NASICON-type BaZr4P6O24, Zr(Ba) by r2SCAN with HSE06 band edges (remark: further charges may be stable) → emission width at 300 K (hole capture at charge +1) 0.77 eV
InCuSeS in #9, (010) face, outermost layer Se, subsurface In by r²SCAN → surface energy 0.5 J/m²
Sr3BO3P in #194, (11-24) face, outermost layer O, subsurface Sr by r²SCAN → surface energy 0.9 J/m²
β-silicon nitride, (O(i) + H(i)) complex by PBE0 → metastable transition level above valence band (+1/0) 1.63 eV